Compound; Case; Method; Remark; cut-off frequency below which phonon modes account for 50% of the lattice heat conduction [THz]; Phonon MFP at 50% thermal conductivity accumulation [nm]
beta-SiC; tantalum incorporated on the silicon sublattice, charge +1, no free-carrier scattering, 1e20 defects/cm³, 300 K, relaxation-time approximation; r²SCAN + T-matrix and Boltzmann transport; "this method missed its lab check on dopants that give free carriers; the defect's scattering is probably a little low"; 5.4; 110